First-principles data

DFT-PBEsol gives Sc3P2Bi (P63/mmc) an average DOS within approximately ±0.4 eV of the Fermi level of 0.407 states/eV per atom.
r²SCAN+rVV10 gives FeNiB (Ima2) an average DOS within approximately ±0.4 eV of the Fermi level of 0.553 states/eV per atom, a spin polarization near the Fermi level of -54.15 % and a largest local magnetic moment (spin contribution) of 2.449 μB.
DFT (LDA) gives the point defect Ge_Pd in δ-Pd2Al3 (P-3m1) (5.56% Ge-doped) an average DOS within approximately ±0.4 eV of the Fermi level of 0.223 states/eV per atom.
DFT-PBEsol gives the point defect Ba_Sr (20-fold site) in Sr-Cu compound SrCu3 (C2/m) (substitution level 1/9) an average DOS within approximately ±0.4 eV of the Fermi level of 0.463 states/eV per atom.
SCAN gives Ni8B3C (P422) an average DOS within approximately ±0.4 eV of the Fermi level of 0.595 states/eV per atom.
TM gives the neutral point defect Ir_W (site 2 of 2) in W-Ir-Rh compound WIrRh2 (Amm2) (cell size N_atoms = 32) an average DOS within approximately ±0.4 eV of the Fermi level of 0.822 states/eV per atom.
DFT (LDA) gives the neutral point defect Ni_i in Sr-Mg-Ni compound SrMg11Ni (P-1) (cell size N_atoms = 26) an average DOS within approximately ±0.4 eV of the Fermi level of 0.496 states/eV per atom.
DFT-PBEsol gives the neutral point defect Va_La in antiperovskite La3InO (Pm-3m) (cell size N_atoms = 40) an average DOS within approximately ±0.4 eV of the Fermi level of 0.695 states/eV per atom.
DFT (r2SCAN) gives the point defect Hf_Ti (11-fold site) in TiMnGe (titanium manganese germanide) (Ima2) (substitution level 1/12) (remark: doubtful) an average DOS within approximately ±0.4 eV of the Fermi level of 0.414 states/eV per atom, a spin polarization near the Fermi level of 6.52 %, a net μ_spin per cell of 31.2 μB and a largest local magnetic moment (spin contribution) of 3.508 μB.
BLYP predicts that CaNi4Ge6 (calcium nickel germanide) (I-42m) has an average DOS within approximately ±0.4 eV of the Fermi level of 0.450 states/eV per atom.
r²SCAN+D3(BJ) gives a neutral Pd interstitial in SrPd2InSi (P4/nmm) (30-atom cell) an average DOS within approximately ±0.4 eV of the Fermi level of 0.472 states/eV per atom.
AM05 predicts that the point defect P_S in α-nickel(II) sulfide (P63/mmc) (16.7% P doping, -1.5% biaxial strain in the (0001) plane) has an average DOS within approximately ±0.4 eV of the Fermi level of 0.627 states/eV per atom.
r²SCAN+SOC predicts that a neutral Cu interstitial in TiCuSb (I4/mmm) (30-atom cell) has an average DOS within approximately ±0.4 eV of the Fermi level of 0.606 states/eV per atom.
hybrid DFT (HSE06) gives the neutral point defect Va_Zn in Hf-Rh-Pt-Zn compound HfRhPtZn (I-4m2) (cell size N_atoms = 32) an average DOS within approximately ±0.4 eV of the Fermi level of 0.262 states/eV per atom.
DFT (r2SCAN) predicts that a neutral Cu-on-Sb antisite (5-fold site) in BaPdCuSb2 (P4/nmm) (30-atom cell) has an average DOS within approximately ±0.4 eV of the Fermi level of 0.393 states/eV per atom.
DFT (r2SCAN) predicts that the V-Pd compound V3Pd2 (I4/mmm) has an average DOS within approximately ±0.4 eV of the Fermi level of 0.856 states/eV per atom.